Crystal & Functional & Remark & Result \\
\hline
the gas-phase dissociation As(NH2)(OtBu)2⁻ → As(NH2)(OtBu)⁻ + OtBu & ωB97M-V//ωB97X-D3(BJ) & not checked against measurements; the ion is at best metastable & dissociation energy at 0 K 2.27 eV \\
intragranular diffusion of Cu in bulk Rh & DFT (r2SCAN) & this method missed its lab check & activation energy including any defect formation 3.44 eV \\